| formula | space group | theory | mean AM spin splitting at the HSE06 level [eV] |
|---|---|---|---|
| Fe2O5P | I4_1/amd | HSE06 | 0.344 |